First-principles data

Within r2SCAN molecular dynamics, the Ga recoil in GaSb [F-43m, cubic] (single 8.29 eV recoil event in a 144-atom cell at 0 K, 4-fold Sb coordination, launched ~3° from [110] and 38° from the vector to a bonded neighbour, initial line of flight passing 0.2 Å from the Ga atom 4.3 Å ahead) is found to have a time of maximum E_pot of 218.8 fs, a recoil atom displacement at peak potential energy of 4.16 Å, a closest approach between any two gallium atoms in the cell of 2.58 Å, a minimum Ga–Sb distance reached in the cell of 2.08 Å and a closest approach between any two antimony atoms in the cell of 3.06 Å.
a missing Si atom close to the SiO2/Si(111) heterointerface (site with 4 bonded Si neighbours, 8.0 Å into Si from interface 1) was studied in HISS (remark: one site in one model; a metastable level in HSE06; a nearby site is lower; a lower state of another sort isn't counted; the same calculation in HSE06 missed its lab check), where its defect level (0/-1) above E_V of silicon equals 1.08 eV and its defect level (-1/-2) above E_V of silicon equals 1.15 eV.
the second intermediate in the aqueous cleavage of the Si-N bond of Si(NHSiH3)2(NH2)-NH2 (a cluster model of silicon nitride) by OH⁻ with N(CH3)4⁺ (3 further explicit waters, etchant at 1 mol/L, its parts already together, associative path; at this point: adduct) was studied in ωB97M-V/SMD//B3LYP-D4, where its WBI(Si–N_leaving) equals 0.41, its intrinsic atomic orbital partial charge on the central silicon atom equals 1.71 e, its IAO atomic charge on the departing N atom equals -0.77 e and its Wiberg bond order of the new Si–O bond equals 0.55.
The vacancy-Hf pair (V_Al–Hf_Al) in 2H-AlN (charge -1, spin 1/2, about C1 symmetry, nucleus: Al with 4 N at 1.87 to 1.90 Å, 1.87 Å from the atom with the most spin) was studied in r2SCAN on HSE06 geometries (remark: the sign means little, as η is near 1), where its ²⁷Al nuclear quadrupole coupling constant (NQCC) equals 3.66 MHz.
Co/Si-terminated CoSi2(110) with one Si atom 1.9 Å below the surface replaced by Nb was studied in RPBE on rescaled rev-vdW-DF2 geometries (remark: the same calculation in rev-vdW-DF2 missed its lab check on pure metals), where its E_sub (Nb replacing Si, solid Nb and Si as references) equals 0.24 eV and its E_seg (vs. equivalent site 3.8 Å deep, negative when this site is preferred) equals -0.17 eV.
Within r2SCAN molecular dynamics, the recoil ejection of Br from the surface of amorphous HfO2 (6.7 OH per nm²) after substitution of Br for OH at 0.8 per nm² (outermost Br coordinated to 1 Hf of the surface, kicked straight out along the normal, lateral cell area 1.19 nm², 0 K) (remark: not checked against measurements; it probably comes clear as an ion, and the cost of making it neutral is counted; a learned potential made the glass; from the kinematics of one elastic head-on hit from behind, so not a sputtering threshold) is found to have a minimum He projectile energy E_min for the threshold recoil of 31.3 eV, a minimum Ne projectile energy E_min for the threshold recoil of 8.84 eV, a minimum Ar projectile energy E_min for the threshold recoil of 6.40 eV, a minimum Kr projectile energy E_min for the threshold recoil of 5.69 eV, a minimum Xe projectile energy E_min for the threshold recoil of 6.05 eV and a threshold incident electron energy E_th for knock-on ejection of 177 keV.
Within LAK on r2SCAN geometries, 3C-SiC (F-43m) with Zn on 1.56% of the Si sites (7.6×10²⁰ cm⁻³) (periodic array of neutral dopants, at the undoped r2SCAN lattice, no spin-orbit coupling) (remark: not checked against measurements; one dopant per cell can't show mixed charge states) is found to have a number of free charge carriers in the host bands per impurity atom of 0.00.
Sc on Zr's site next to Ta on Zr's site in monoclinic ZrO2 [P21/c] (charge +1, spin 1/2, about C1 symmetry, nucleus: Ta with 7 O at 1.94 to 2.22 Å, part of the defect, 4.83 Å from the atom with the most spin) was studied in DD-PBE0 on HSE06 geometries (remark: transition-metal guests' couplings missed their lab check; the isotropic part lacks core polarization), where its ¹⁸¹Ta anisotropic hyperfine parameter b (A∥ = a + 2b) equals 0.04 MHz.